{"compound": "amorphous InGaZnO4 with a low mass density of 5.24 g cm⁻³", "system": "O atom (neighbours Zn at 1.95 Å (which has 4 O), Zn at 1.96 Å (3 O), Zn at 2.05 Å (3 O), In at 2.13 Å (5 O); 3.35 Å from the defect) at an O vacancy (charge 0; the missing O was bonded to 1 In and 2 Zn; nearest metals Zn at 1.6 Å, In at 1.8 Å, Zn at 2.1 Å, Zn at 3.8 Å and In at 4.0 Å), 1 eV line broadening, absolute energy scale set by the measured peak of ZnO", "method": "r2SCAN with half a core hole", "remark": "such values missed their lab check; a learned potential made the glass", "O K-edge onset energy (σ = 0.25 Mb) [eV]": 531.45, "O K-edge XAS intensity-weighted average energy (IWAE, 528–548 eV) [eV]": 538.86, "position of the 1st of 4 absorption peaks at the O K edge [eV]": 534.7, "O K-edge absorption peak energy (2nd of 4 peaks) [eV]": 538.3, "O K-edge photoabsorption peak location (no. 3 of 4) [eV]": 539.7, "O K-edge XAS peak position (4th of 4 peaks) [eV]": 544.3}